Computed values

Bi₂Rh₃S₂ [C2/m] (crystal structure from r²SCAN, lattice constants ordered c < b < a) was studied in LAK, where its mean Fermi velocity vF equals 4.21 ×10⁵ m/s. Within transition-state theory on rev-vdW-DF2//r2SCAN+rVV10, the etch step *NbCl2 + *Cl → NbCl3(g) (the Nb is an adatom, and takes Cl from the terrace) on Nb(110) with a terrace Cl coverage of 3.3 nm⁻² (1.23 nm² surface cell) (remark: not checked against measurements; the products lie above the transition state) is found to have a log10 of the rate constant for crossing the barrier (in s⁻¹) at 25 °C of 4.1, a log10 of the rate constant for crossing the barrier (in s⁻¹) at 250 °C of 8.0 and a log10 of the rate constant for crossing the barrier (in s⁻¹) at 600 °C of 10.0. Within harmonic transition-state theory on rev-vdW-DF2, the reaction Ni(iPr-amd)* → Ni* + iPr-amd* on Ni/Si-terminated NiSi(111) (iPr-amd: N,N'-diisopropylacetamidinate) (remark: this method missed its lab check on barriers; DFT didn't follow the whole path) is found to have a log₁₀ of the forward rate constant kf (s⁻¹) at 200 °C of 0.0, a log₁₀ of the forward rate constant kf (s⁻¹) at 300 °C of 2.2, a log₁₀ of the forward rate constant kf (s⁻¹) at 400 °C of 3.8 and a log10 of the site-normalized backward rate constant in s⁻¹ at unit coverages, 300 °C of 2.3. Within ωB97X-D3(BJ), gaseous NbI5 (name: niobium pentaiodide) is found to have a minimum Nb–I distance between central atom and ligand of 2.599 Å, a longest Nb–I distance from the central atom to a ligand of 2.641 Å, a min ∠I-Nb-I of 90 degrees and a largest ∠I–Nb–I of 180 degrees. Within r²SCAN, an O atom (bonded to 4 In; to 3 In without the defect; 2.76 Å from the defect) at interstitial H (charge -1; as H on metal; nearest metals In at 1.8 Å, In at 2.2 Å, In at 2.5 Å, In at 3.0 Å and In at 3.2 Å) in amorphous indium-gallium oxide (2:1 In:Ga) (remark: such values missed their lab check; a learned potential made the glass; usually not the lowest form at this charge; includes a lasting rearrangement of the glass) is found to have a nuclear quadrupole coupling constant C_Q of ¹⁷O of 3.98 MHz and a quadrupolar asymmetry parameter ηQ of 0.30. An O atom (bonded to 2 In and 2 Zn at 2.05 to 2.19 Å) in a-InGaZnO (In:Ga:Zn = 1:2:1) (pristine structure from quench run 4) was studied in r2SCAN with semicore states (remark: such values missed their lab check; a learned potential made the glass; the sign means little, as η is near 1), where its nuclear quadrupole coupling constant C_Q of ¹⁷O equals -1.97 MHz. Hf₀.₅Zr₀.₅O₂ + 6.25 at.% Ti (cation basis), orthorhombic Pbca, antipolar (Hf₁₅Zr₁₅Ti₂O₆₄ SQS supercell, one configuration, matched to the polar phase's (111) plane at +1% biaxial strain, own lowest-energy orientation) was studied in GGA-PBEsol (remark: not checked against measurements), where its energy referenced to the polar Pca21 film equals -3.9 meV per formula unit. Within PBEsol ΔSCF on r2SCAN+rVV10 geometries, an F atom (bonded to Si of the surface; accepting an H bond from O) of reacted F2 (split into F (on Si) and HF (with H from the slab, with no bond to the surface)) on OH-terminated 4H-SiC(0001) (one OH per surface Si atom) (areal coverage of 1.02 per square nanometer) (remark: an idealized termination; other products may be lower) is found to have a F 1s binding energy (referenced to the vacuum level of the adsorbate-free surface, calibrated to one measured line) of 690.80 eV. a single gas-phase pair of neutral Mg and Nb atoms (lowest-energy state found, zero impact parameter, as a function of c.m. collision energy) was studied in scalar-relativistic MP2 (remark: not checked against measurements), where its r_min(E = 1 eV) equals 2.151 Å, its r_min(E = 3 eV) equals 1.917 Å, its r_min(E = 10 eV) equals 1.598 Å, its r_min(E = 30 eV) equals 1.299 Å, its r_min(E = 100 eV) equals 0.993 Å and its r_min(E = 1000 eV) equals 0.4995 Å. cyclo[C(CHC)CHCHCHCHCH]* + * → cyclo[C(CC)CHCHCHCHCH]* + H* over Ru(101̄5) was studied in harmonic transition-state theory on rev-vdW-DF2 (remark: this method missed its lab check on barriers), where its log₁₀ of the forward rate constant kf (s⁻¹) at 200 °C equals 6.2, its log₁₀ of the forward rate constant kf (s⁻¹) at 300 °C equals 7.5, its log₁₀ of the forward rate constant kf (s⁻¹) at 400 °C equals 8.4 and its log10 of the site-normalized backward rate constant in s⁻¹ at unit coverages, 300 °C equals 6.7. Within transition-state theory with Eckart tunneling on ωB97M-V//ωB97X-D3(BJ), the gas-phase protolysis IrCp(CO)2 + HCl → IrCl(CO)2 + CpH (remark: this method missed its lab check on rates; a lower saddle may exist) is found to have a common logarithm of the limiting high-pressure reaction probability per collision at 100 °C of -23.4, a common logarithm of the limiting high-pressure reaction probability per collision at 200 °C of -19.4, a common logarithm of the limiting high-pressure reaction probability per collision at 300 °C of -16.8 and a common logarithm of the limiting high-pressure reaction probability per collision at 400 °C of -14.9. Within r²SCAN, wurtzite AlN with Ga on 33.3% of the cation sites (stress-free, one quasi-random Al32Ga16N48 cell, single domain) (remark: not checked against measurements) is found to have an elastic constant C11 of 391 GPa, an elastic constant C12 of 136 GPa, an elastic constant C13 of 100 GPa, an elastic constant C33 of 398 GPa and an elastic constant C44 of 112 GPa. Within RPBE//rev-vdW-DF2, adsorbed SiBr₃Cl on the Si termination of C49-TiSi₂(021) (indexed with a < c < b) (remark: the same calculation in rev-vdW-DF2 missed its lab check) is found to have an E_ads (negative if bound) of 0.23 eV and a ΔE_form (ref. HCl(g), SiH₄(g), HBr(g), H₂(g)) of -2.43 eV. Within r2SCAN+rVV10, Wᵢ in 3R-indium monoselenide (remark: the spin is unsure; a lower state may be missing) is found to have a no. of unpaired e⁻ (charge +3) of 3, a no. of unpaired e⁻ (charge 0) of 0.0 and a W site-projected magnetic moment inside the PAW augmentation sphere, defect charge +3 of 2.45 μB. Br trapped at a vacancy of Al in NiAl (nickel monoaluminide) [Pm3̄m] (Br neighbouring 8 Ni and 6 Al, vacancy creation included, Br from HBr precursor giving off H₂, Al removed to its elemental phase) was studied in PBEsol on rescaled r2SCAN geometries (remark: not checked against measurements), where its energy of solution ΔE_sol (ZPE not included) equals 4.29 eV and its ΔE_sol (with r2SCAN ZPE correction) equals 4.28 eV. Within HSE, V_O near the m-HfO₂(001)/a-SiO₂ interface (0.7 Å into the monoclinic HfO2 from interface 1, at a site bonded to 2 Hf, Fermi level at the VBM of monoclinic HfO2, against O2 molecules) (remark: one site in one model; not checked against measurements) is found to have an E_f (q = +2) of -2.25 eV, an E_f (q = +1) of 1.67 eV and an E_f (q = 0) of 6.18 eV. Within ωB97M-V//ωB97X-D3(BJ), the gas-phase dissociation NEtMe2 → CH2NMe2 + CH3 (parent molecule: ethyldimethylamine) (remark: not checked against measurements) is found to have a D_0 of 3.40 eV. Interstitial Mg in 1T-HfS2 [P-3m1] (with the pure elements as reservoirs) was studied in HSE (remark: a lower state may be missing; not checked against measurements), where its energy of defect formation with the Fermi level at the gap centre equals -2.62 eV, its most stable charge state with the Fermi level at midgap equals 2 e and its formation energy (charge +2, Fermi level at VBM) equals -4.45 eV. Within r²SCAN, a nearest-neighbor C(Al)–Y(Al) pair in sapphire (aluminum oxide) (charge +1, C1 symmetry, local vibrational mode: the highest of 3) is found to have a proportion of the vibrational mode's kinetic energy localised on the carbon of the defect of 0.75, a KE(O)/KE(mode) for O at 1.29 Å from defect C (higher ratio of 2 such atoms) of 0.13, a fraction of the mode's kinetic energy on an O atom 1.29 Å from the defect's C (smaller fraction of 2 such atoms) of 0.09 and an angle of the mode eigenvector to the crystallographic c axis at the defect's carbon atom of 89 degrees. Within r2SCAN+rVV10, one Rh atom on defective free-standing monolayer 1H-MoS₂ (a single V_S in the upper face) under 6% biaxial tension (adsorbed from above, 80-atom sheet supercell) is found to have a top filled electronic level, measured from the vacuum level on the side where the atom sits of -5.70 eV and an ε_LUMO relative to E_vac on the atom's side of -5.25 eV. the IrCl(CO)₃* + O* → IrCl(CO)₂* + CO₂* step on the (111) surface of Ir was studied in RPBE//rev-vdW-DF2 (remark: the saddle is only one stage's, and another may be higher; DFT didn't follow the whole path), where its activation energy relative to the separately adsorbed reactants equals 1.26 eV. Within HSE, Cuᵢ in m-hafnia (net spin moment: 1 μB for charge 0, 0 μB for charge -1) (remark: one charge is never the lowest (negative U); from an extrapolated curve; such barriers missed their lab check, and real ones can be far lower) is found to have a ΔEb for electron capture, q = 0 (classical, from potential energy curves along the configuration coordinate) of 0.00 eV. Within PBE0-D3(BJ) on r2SCAN+rVV10 geometries, one He atom in non-crystalline InGaZnO₄ (lowest-energy solute site in one amorphous cell, centred 2.27 Å from the nearest atom of the solute-free host, minimum solute–host separation r(He–Ga) = 2.31 Å) (remark: not checked against measurements; a learned potential made the glass) is found to have a solution energy (relative to the free gas, negative if bound) of 0.22 eV. Within RPBE + transition-state theory with a kT/h prefactor, a regular Si-O bond near the interface of nitrided SiO2 on 4H-SiC(11-20) (0.7 Å into the amorphous SiO2 from interface 1, total charge 0, reaction: Si-O + H2O → Si-OH + H-O) (remark: one path at one site in one model; may include a change elsewhere in the stack; not checked against measurements) is found to have a common logarithm of the forward rate coefficient in s⁻¹, with zero-point correction, at 125 °C of 1.9, a common logarithm of the forward rate coefficient in s⁻¹, with zero-point correction, at 400 °C of 6.6, a log10 kr (s⁻¹, ZPE-corrected, T = 125 °C) of 11.0 and a log10 kr (s⁻¹, ZPE-corrected, T = 400 °C) of 12.0. (cyclopentadienyl)trimethoxohafnium adsorbed on a full inhibitor layer of bis(dimethylamino)dimethylsilane (bound by SiMe2(NMe2)2 + H* → SiC4H12N* + C2H7N; 2.1 per nm²) on amorphous SiO2 with 4.1 OH per nm² (1.45 nm² cell, gas at 10 Pa) was studied in transition-state theory on r2SCAN+rVV10 (remark: not checked against measurements; one patch of a glass that a learned potential made; the slab has a lower form; with estimated vibrations), where its log10 of the equilibrium fractional coverage of the molecular (non-dissociated) precursor state at 250 °C, ignoring its reactions equals -8.0. Mg(Ti) in rutile titania (charge -1, spin 1/2, about Cs symmetry, nucleus: O with 3 Ti at 1.94 to 1.98 Å, 2.69 Å from the atom with the most spin, mean of 2 alike) was studied in DD-PBE0 on HSE06 geometries (remark: this charge is never the stable one), where its ¹⁷O A_iso equals -3.39 MHz, its anisotropic part b of the ¹⁷O hyperfine interaction (A∥ = a_iso + 2b) equals -4.91 MHz, its ¹⁷O CQ equals 1.54 MHz and its spin density integrated over the atom's Voronoi cell equals 0.027 electrons. Within binary-encounter-Bethe (BEB) theory on Hartree-Fock orbitals with an ωB97M-V threshold, gaseous AsI (name: arsenic monoiodide) (remark: not checked against measurements) is found to have a Maxwellian electron-impact ionization rate coefficient at Te = 2 eV of 7.2e-16 m³/s, a Maxwellian electron-impact ionization rate coefficient at Te = 3 eV of 4.5e-15 m³/s, a Maxwellian electron-impact ionization rate coefficient at Te = 5 eV of 2.3e-14 m³/s and a Maxwellian electron-impact ionization rate coefficient at Te = 10 eV of 9.3e-14 m³/s. An ordered monolayer of the amine C4H11N (R-NH2 → RNH2*, R = butyl) on bare Cu2O(111) (3.23 molecules per nm², 1 per cell) was studied in optB88-vdW on rev-vdW-DF2 geometries (remark: not checked against measurements; a non-stoichiometric surface may be more stable; includes a rearrangement of the surface), where its energy change per molecule on reaction of the gas with the uncoated surface (negative if energy is released) equals -2.12 eV. Y-doped ferroelectric orthorhombic HfO₂ (Pca2_1) with 12.5% of the cations substituted, the dopants clustered on neighboring sites and charge-compensating vacancies on 3.12% of the O sites (zero external stress, Hf₂₈Y₄O₆₂ periodic cell, one domain, index 1 for the long axis and 3 for the polar axis, pointing along P relative to fluorite) was studied in DFT-LDA (remark: not checked against measurements; functionals disagree widely), where its e33 equals -0.30 C/m2. AlMe3 adsorbed on bare Ge(100), with buckled dimers (p(2×2)) (molecular adsorbate, areal density 0.78 nm⁻²) was studied in RPBE-D3//r2SCAN+rVV10 (remark: the same calculation in r2SCAN+rVV10 missed its lab check; counts from the monomer, though the vapour can be largely dimers; at best metastable, as a reacted form is lower in r2SCAN+rVV10), where its adsorption energy E_ads (negative = exothermic) equals -0.46 eV. Within r2SCAN-D4//ωB97X-D3(BJ), the gas-phase dissociation GaCpMe2 → GaMe2 + Cp (remark: not checked against measurements) is found to have a D_0 of 2.83 eV. Within HSE, a nearest-neighbor v(Ga)–v(P) pair in zinc-blende gallium(III) phosphide (charge -1, spin 1/2, about Cs symmetry, nucleus: Ga with 4 P at 2.36 to 2.39 Å, 6.78 Å from the atom with the most spin) (remark: this charge is never the stable one; the isotropic part lacks core polarization) is found to have a gallium-69 hyperfine parameter along the principal axis of weakest coupling of 17.4 MHz, a middle principal value of A(⁶⁹Ga) by magnitude of 17.9 MHz and a largest-magnitude principal value of the ⁶⁹Ga hyperfine tensor of 22.9 MHz.